DFT results

We ran r2SCAN meta-GGA on transport of a substitutional S atom with an accompanying vacancy on the Ir sublattice along the Σ3 (111)[1-10] symmetric tilt grain boundary of CsCl-prototype IrAl (remark: not checked against measurements) and found that its E_segr vs the same defect in bulk IrAl (<0 = bound) is -1.74 eV.